crystal  symmetry  method  calculated band gap [eV]
KPbO2  P-1  HSE06 hybrid DFT  2.54
BaSnGeO5  C2/c  r2SCAN meta-GGA  3.01
Na2Hg2IrO6  C2/m  HSE06 hybrid DFT  2.04
YAgSe2  P212121  HSE06 hybrid DFT  2.05
K2Bi2Al2O7  P-3m1  r2SCAN meta-GGA  3.57
Tl2Cu2SnBr6  C2/m  r2SCAN+rVV10  1.63
La2GaSe  Cmcm  r2SCAN+rVV10  0.00
MgPd3O6  Cmmm  GW (G₀W₀@r2SCAN)  1.07
Tl2CuNiF6  P4/mmm  HSE06 hybrid DFT  2.17
Hg2TeO5  Pna21  r2SCAN meta-GGA  0.98
SrAg2F11  I4/mcm  HSE06 hybrid DFT  1.79
Sr2CuO2IBr  I4mm  r2SCAN+U+rVV10  1.15